Computed values

## Mg<sub>2</sub>Cd<sub>2</sub>TeSe<sub>3</sub> (C2, No. 5)
r²SCAN+rVV10 shifted to the HSE06 gap results
calculated offset of the absorption onset above the band gap: 0.06 eV
direct absorption onset at α = 10 μm⁻¹: 3.65 eV
α at 589 nm (direct transitions only): 0.00 per μm
maximum theoretical PV efficiency for a 0.5-micrometer-thick absorber (direct absorption only): 13.2 %

## Rb6AlP3 (P21/m)
r²SCAN+rVV10 shifted to the HSE06 gap results
calculated offset of the absorption onset above the band gap: 0.50 eV
direct absorption onset at α = 10 μm⁻¹: 2.25 eV
α at 589 nm (direct transitions only): 4.8 per μm
maximum theoretical PV efficiency for a 0.5-micrometer-thick absorber (direct absorption only): 19.6 %

## AgPbICl<sub>2</sub> (P2<sub>1</sub>/m, No. 11)
r²SCAN shifted to the HSE06 gap+SOC results
calculated offset of the absorption onset above the band gap: 0.09 eV
direct absorption onset at α = 10 μm⁻¹: 3.48 eV
α at 589 nm (direct transitions only): 0.00 per μm
maximum theoretical PV efficiency for a 0.5-micrometer-thick absorber (direct absorption only): 10.8 %

## Cs2KUTe4 (P2/m)
r²SCAN+rVV10 shifted to the HSE06 gap results
calculated offset of the absorption onset above the band gap: 0.17 eV
direct absorption onset at α = 10 μm⁻¹: 1.70 eV
α at 589 nm (direct transitions only): 14 per μm
maximum theoretical PV efficiency for a 0.5-micrometer-thick absorber (direct absorption only): 26.1 %